Computed values

anti-Th3P4-type Pr4Bi3 / r²SCAN+rVV10 / Pr RMS displacement per axis at 0 K: 0.039 Å / Bi RMS displacement per axis at 0 K: 0.035 Å
delafossite LuAgO2 (R-3m) / r2SCAN / Ag RMS displacement per axis at 0 K: 0.048 Å / Lu RMS displacement per axis at 0 K: 0.032 Å / O RMS displacement per axis at 0 K: 0.054 Å
tetragonal MgZr3N4 (I4/mmm) / r2SCAN / Mg RMS displacement per axis at 0 K: 0.050 Å / Zr RMS displacement per axis at 0 K: 0.032 Å / N RMS displacement per axis at 0 K: 0.051 Å
orthorhombic palladium disulfide / r²SCAN+rVV10 / Pd RMS displacement per axis at 0 K: 0.040 Å / S RMS displacement per axis at 0 K: 0.050 Å
sellaite (magnesium difluoride) / r2SCAN / Mg RMS displacement per axis at 0 K: 0.050 Å / F RMS displacement per axis at 0 K: 0.059 Å
Ca2MnFeO5 (Pnma) / r²SCAN+U / Ca RMS displacement per axis at 0 K: 0.049 Å / Mn RMS displacement per axis at 0 K: 0.038 Å / Fe RMS displacement per axis at 0 K: 0.040 Å / O RMS displacement per axis at 0 K: 0.059 Å
orthorhombic Cs2Pd3S4 (Fmmm) / r²SCAN+rVV10 / Cs RMS displacement per axis at 0 K: 0.048 Å / Pd RMS displacement per axis at 0 K: 0.040 Å / S RMS displacement per axis at 0 K: 0.053 Å
orthorhombic NaLiBeF4 (Pnma) / r2SCAN / Na RMS displacement per axis at 0 K: 0.064 Å / Li RMS displacement per axis at 0 K: 0.094 Å / Be RMS displacement per axis at 0 K: 0.063 Å / F RMS displacement per axis at 0 K: 0.065 Å
Ca3PN (Pnma) / r2SCAN / Ca RMS displacement per axis at 0 K: 0.053 Å / P RMS displacement per axis at 0 K: 0.057 Å / N RMS displacement per axis at 0 K: 0.058 Å
PdF5 (C2/c) / r²SCAN+rVV10 / Pd RMS displacement per axis at 0 K: 0.037 Å / F RMS displacement per axis at 0 K: 0.067 Å
orthorhombic K2NaInP2 (Ibam) / r²SCAN+rVV10 / K RMS displacement per axis at 0 K: 0.068 Å / Na RMS displacement per axis at 0 K: 0.068 Å / In RMS displacement per axis at 0 K: 0.041 Å / P RMS displacement per axis at 0 K: 0.056 Å
cubic SrCaAuSb (F-43m) / r²SCAN+rVV10 / Sr RMS displacement per axis at 0 K: 0.045 Å / Ca RMS displacement per axis at 0 K: 0.058 Å / Au RMS displacement per axis at 0 K: 0.051 Å / Sb RMS displacement per axis at 0 K: 0.042 Å
Sr2Bi2Te5 (P-3m1) / r²SCAN+rVV10 / Sr RMS displacement per axis at 0 K: 0.045 Å / Bi RMS displacement per axis at 0 K: 0.039 Å / Te RMS displacement per axis at 0 K: 0.041 Å
monoclinic NiTi2S4 (C2/m) / r2SCAN / Ni RMS displacement per axis at 0 K: 0.048 Å / Ti RMS displacement per axis at 0 K: 0.046 Å / S RMS displacement per axis at 0 K: 0.047 Å
trigonal PbBAsO5 (P31) / r2SCAN / Pb RMS displacement per axis at 0 K: 0.037 Å / B RMS displacement per axis at 0 K: 0.052 Å / As RMS displacement per axis at 0 K: 0.036 Å / O RMS displacement per axis at 0 K: 0.063 Å
monoclinic NiSO4·H2O (C2/c) / r²SCAN+U / Ni RMS displacement per axis at 0 K: 0.041 Å / H RMS displacement per axis at 0 K: 0.130 Å / S RMS displacement per axis at 0 K: 0.040 Å / O RMS displacement per axis at 0 K: 0.060 Å
hexagonal BaCaAs2 (P-6m2) / r²SCAN+rVV10 / Ba RMS displacement per axis at 0 K: 0.040 Å / Ca RMS displacement per axis at 0 K: 0.052 Å / As RMS displacement per axis at 0 K: 0.046 Å
hexagonal GdCuO2 (P63/mmc) / r2SCAN / Gd RMS displacement per axis at 0 K: 0.034 Å / Cu RMS displacement per axis at 0 K: 0.050 Å / O RMS displacement per axis at 0 K: 0.056 Å
cubic Ba3Zn5In2O11 (F-43m) / r2SCAN / Ba RMS displacement per axis at 0 K: 0.039 Å / Zn RMS displacement per axis at 0 K: 0.042 Å / In RMS displacement per axis at 0 K: 0.033 Å / O RMS displacement per axis at 0 K: 0.058 Å
orthorhombic Ba4InIrO8 (Cmmm) / r2SCAN / Ba RMS displacement per axis at 0 K: 0.036 Å / In RMS displacement per axis at 0 K: 0.031 Å / Ir RMS displacement per axis at 0 K: 0.026 Å / O RMS displacement per axis at 0 K: 0.063 Å
orthorhombic BaSr2TiO5 (Immm) / r2SCAN / Ba RMS displacement per axis at 0 K: 0.040 Å / Sr RMS displacement per axis at 0 K: 0.037 Å / Ti RMS displacement per axis at 0 K: 0.039 Å / O RMS displacement per axis at 0 K: 0.060 Å
tetragonal Cu9SbAs2S12 (I-42m) / r2SCAN / Cu RMS displacement per axis at 0 K: 0.053 Å / Sb RMS displacement per axis at 0 K: 0.037 Å / As RMS displacement per axis at 0 K: 0.040 Å / S RMS displacement per axis at 0 K: 0.051 Å
AgHgF4 (I4/mcm) / r2SCAN / Ag RMS displacement per axis at 0 K: 0.040 Å / Hg RMS displacement per axis at 0 K: 0.034 Å / F RMS displacement per axis at 0 K: 0.068 Å
CsKYb2P2 (P4mm) / r²SCAN+rVV10 / Cs RMS displacement per axis at 0 K: 0.052 Å / K RMS displacement per axis at 0 K: 0.079 Å / Yb RMS displacement per axis at 0 K: 0.039 Å / P RMS displacement per axis at 0 K: 0.057 Å